[r2SCAN+rVV10] Ge(100)-(2×1), with one H on each dimer atom, etch step (*Ge)2(*GeH)GeF + HF(g) → (*Ge)2GeF2 + *GeH2 (HF breaking the Ge-Ge dimer bond), 1.28 nm² cell: length of the newly formed Ge–F bond in the product = 1.75 Å, length of the newly formed Ge–H bond in the product = 1.53 Å